Calculated properties

BaNiCu2 (R-3m), palladium-for-copper substitution (Pd_{Cu}), 1 of 16 replaced / vdW-DF2 (remark: doubtful: it includes the strain energy of another functional's geometry) / substitutional energy -0.62 eV